Crystal, System, Method, Remark, Result
bare copper(111), "reaction RuO4 → RuO3* + O* at a full inhibitor layer of octylphosphonic acid (bound by OctPO3H2 → PC8H18O3* + ½ H2; 5.4 per nm²), 1.48 nm² periodic slab model", r2SCAN+rVV10, "not checked against measurements; the inhibitors move aside, over an unknown barrier", ΔE_rxn (separated reactants → adsorbed products) -0.15 eV
bare tungsten(110), "reaction WOCl4 → WOCl3* + Cl* at a full inhibitor layer of aniline (bound by aniline → C6H6N* + ½ H2; 2.7 per nm²), less one molecule per cell,, 1.48 nm² periodic slab model", optB88-vdW//r2SCAN+rVV10, not checked against measurements; an unconfirmed saddle, ΔETS (vs. separated reactants) -4.46 eV; activation barrier from the adsorbed state 0.02 eV
amorphous HfO2 surface with an OH density of 6.7 nm⁻², "reaction O-H* + ZnEt2 → O-ZnEt* + C2H6 (ZnEt2 = diethylzinc) at a full inhibitor layer of butanethiol (bound by BuSH + OH* → C4H9S* + H2O; 3.3 per nm²), 10 Pa gas pressure, 1.19 nm² cell", transition-state theory on ωB97M-V//r2SCAN+rVV10, not checked against measurements; one patch of a glass that a learned potential made; with estimated vibrations, activation energy for reaction out of the adsorbed state from the Arrhenius equation at 250 °C 0.59 eV; log10 of the forward rate constant from the adsorbed state (s⁻¹) at 250 °C 7.4; base-10 logarithm of the reverse rate coefficient in s⁻¹ at 250 °C -2.1; lg of the reactive collision probability at the surface at 250 °C -3.5
bare TiN(100), "reaction SiMe2(C2H4CF3)(NMe2) → SiMe2(C2H4CF3)* + NMe2* (SiMe2(C2H4CF3)(NMe2) = (dimethylamino)dimethyl(3,3,3-trifluoropropyl)silane), 1.16 nm² cell, gas at 10 Pa", transition-state theory on optB88-vdW//r2SCAN+rVV10, "r2SCAN+rVV10 missed its lab check on sticking probabilities; the product can fall back, so it assumes a further step that takes 1 s; with estimated vibrations", "log10 of the site-normalized net reaction rate in s⁻¹ at 150 °C, with competing channels neglected -10.3; log10 of the site-normalized net reaction rate in s⁻¹ at 250 °C, with competing channels neglected -11.6; log10 of the site-normalized net reaction rate in s⁻¹ at 350 °C, with competing channels neglected -12.6; log10 of the site-normalized net reaction rate in s⁻¹ at 450 °C, with competing channels neglected -13.2"
"dried amorphous SiO2 with 1.4 × 10¹⁴ free OH/cm² and strained, exposed surface Si", "reaction [C4H9S]* + Ru(tmm)(CO)3 → [C4H9S]Ru(tmm)(CO)2* + CO (Ru(tmm)(CO)3 = tricarbonyl(trimethylenemethane)ruthenium) at a full inhibitor layer of butanethiol (bound by BuSH → C4H9S* + H*; 0.7 per nm²), 1.45 nm² periodic slab model", r2SCAN+rVV10, an unconfirmed saddle; one patch of a glass that a learned potential made; the slab has a lower form, "dTS(Ru–S), reacting atoms 3.15 angstrom; dTS(Ru–C), reacting atoms 2.73 angstrom"
bare ruthenium(0001), "reaction TaCl5 → TaCl4* + Cl* at a full inhibitor layer of (dimethylamino)trimethylsilane (bound by SiMe3(NMe2) → SiC5H14N* + ½ H2; 1.9 per nm²), less one molecule per cell,, 10 Pa gas pressure, 1.57 nm² cell", transition-state theory on optB88-vdW//r2SCAN+rVV10, "not checked against measurements; an unconfirmed saddle; the product can fall back, so it assumes a further step that takes 1 s; with estimated vibrations", "log10 of the site-normalized net reaction rate in s⁻¹ at 250 °C, with competing channels neglected 1.2; log10 of the site-normalized net reaction rate in s⁻¹ at 400 °C, with competing channels neglected 1.1; log10 of the site-normalized net reaction rate in s⁻¹ at 550 °C, with competing channels neglected 1.0"